aqueous [VCl(H2O)5]²⁺ ion, octahedral, triplet; B3LYP-D4/C-PCM with no outer waters; highest harmonic vibrational frequency: 3808 cm⁻¹
aqueous [TiO(H2O)5]²⁺, octahedral, singlet; B3LYP-D4/C-PCM with no outer waters; highest harmonic vibrational frequency: 3833 cm⁻¹
[Ni(C2F3O2)(H2O)5]+ in aqueous media, octahedral, triplet, ligand bound by 1 carboxyl O; ligand, in any protonation state: trifluoroacetate; B3LYP-D4/C-PCM with no outer waters; highest harmonic vibrational frequency: 3822 cm⁻¹
aqueous [GeF2(OH)2(H2O)2], octahedral, singlet; B3LYP-D4/C-PCM with no outer waters; highest harmonic vibrational frequency: 3799 cm⁻¹
[Co(H2O2)(O2)(H2O)4]+ in aqueous media, octahedral, quintet, ligand bound by 1 O and 1 OH, protonated at O and coordinated O; ligand, in any protonation state: peroxide; B3LYP-D4/C-PCM with no outer waters (remark: a ligand is largely a radical, so the oxidation state is only formal); highest harmonic vibrational frequency: 3824 cm⁻¹
[MoO2(C6H4O2)(OH)(H2O)]- in aqueous media, distorted octahedral, singlet, ligand bound by 2 phenolic O; ligand, in any protonation state: catecholate; B3LYP-D4/C-PCM with no outer waters; highest harmonic vibrational frequency: 3841 cm⁻¹
[CoCl(OH)(H2O)3](aq), trigonal bipyramidal, quartet; B3LYP-D4/C-PCM with no outer waters; highest harmonic vibrational frequency: 3829 cm⁻¹
[MoO3(C2H4NO2)]- in aqueous media, distorted trigonal bipyramidal, singlet, ligand bound by 1 O on N and 1 carbonyl O, protonated at amide N; ligand, in any protonation state: acetohydroxamate; B3LYP-D4/C-PCM with no outer waters; highest harmonic vibrational frequency: 3573 cm⁻¹
[Fe(NH3)2(OH)(H2O)2]+ in aqueous media, trigonal bipyramidal, quintet; B3LYP-D4/C-PCM with no outer waters; highest harmonic vibrational frequency: 3836 cm⁻¹
aqueous [Ti(PO4)(OH)3(H2O)]²⁻, distorted octahedral, singlet, ligand bound by 2 phosphoryl O; ligand, in any protonation state: phosphate; B3LYP-D4/C-PCM with no outer waters; highest harmonic vibrational frequency: 3809 cm⁻¹
[MoO2(C3H5O3)(OH)(H2O)](aq), distorted octahedral, singlet, ligand bound by 1 alcohol O and 1 carboxyl O, protonated at carboxyl O; ligand, in any protonation state: L-lactate; B3LYP-D4/C-PCM with no outer waters; highest harmonic vibrational frequency: 3833 cm⁻¹
[Cu(C4H4O6)(H2O)3](aq), octahedral, doublet, ligand bound by 1 alcohol OH and 2 carboxyl O, protonated at alcohol O and coordinated alcohol O; ligand, in any protonation state: L-tartrate; B3LYP-D4/C-PCM with no outer waters; highest harmonic vibrational frequency: 3844 cm⁻¹
aqueous [Ir(NH3)(OH)(H2O)4]²⁺ ion, octahedral, singlet; B3LYP-D4/C-PCM with no outer waters; highest harmonic vibrational frequency: 3785 cm⁻¹
[Zn(C3H2O4)(H2O)4](aq), octahedral, singlet, ligand bound by 2 carboxyl O; ligand, in any protonation state: malonate; B3LYP-D4/C-PCM with no outer waters; highest harmonic vibrational frequency: 3830 cm⁻¹
aqueous [Fe(C3H11N2)(OH)(H2O)4]³⁺, octahedral, sextet, ligand bound by 1 amine N, protonated at amine N; ligand, in any protonation state: 1,3-diaminopropane; B3LYP-D4/C-PCM with no outer waters; highest harmonic vibrational frequency: 3814 cm⁻¹
[Co(C2H6O7P2)(H2O)4]+ in aqueous media, octahedral, singlet, ligand bound by 2 phosphoryl O, protonated at alcohol O and phosphoryl O ×2; ligand, in any protonation state: 1-hydroxyethane-1,1-diphosphonate; B3LYP-D4/C-PCM with no outer waters; highest harmonic vibrational frequency: 3775 cm⁻¹